DFT results

When BeCu2Cl4 (space group I-42m) is calculated with PBE0, the calculated widest gap near the Fermi level is 4.785 eV and the calculated gap between filled and empty levels is 4.785 eV.